{"compound": "ordered W0.5Mo0.5S2", "space_group": "P-3m1", "system": "(0001) plane strained biaxially by +1%", "method": "PBE+D3(BJ)", "volume per atom [Å^3/atom]": 17.7}